WC predicts that BaLuTe₂Br [P4/mmm] has a lowest optical-branch frequency at the BZ center (negative for an imaginary mode) of -33.35 cm-1.